compound; symmetry; method; 5d orbital population per Ho atom (occupied states); band center ε_5d − EF of occupied Ho states [eV]; 5d orbital population per Pt atom (occupied states); band center ε_5d − EF of occupied Pt states [eV]; 5s orbital population per Sn atom (occupied states); band center ε_5s − EF of occupied Sn states [eV]
HoPtSn; P-62m; r²SCAN; 2.1; -2.93; 9.0; -3.81; 1.3; -8.13